DFT results

Q: What does HSE06 hybrid DFT give for the (11-20) surface of KCaBiI6 (P312) (3.9 Å film)?
A: The E_vac − E_CBM is 3.88 eV.

Q: What does DFT (PBEsol) give for the (11-20) surface of CsScCdBr6 (P312) (3.5 Å film)?
A: The E_vac − E_CBM is 3.25 eV.